{"formula": "GaInAs₂", "sg": "R3m, No. 160", "case": "-1.5% isotropic strain within the (0001) plane", "xc": "PET-OMAD-S+D3(BJ) (machine-learned potential)", "energy relative to the unstrained cell [meV/atom]": 4.483, "mean in-plane stress, positive in tension [GPa]": -1.968}
{"formula": "Ag₃Cu₂Au₃", "sg": "P-4m2, No. 115", "case": "+3% isotropic strain within the (001) plane", "xc": "DFT-PBE", "energy relative to the unstrained cell [meV/atom]": 6.958, "mean in-plane stress, positive in tension [GPa]": 1.940}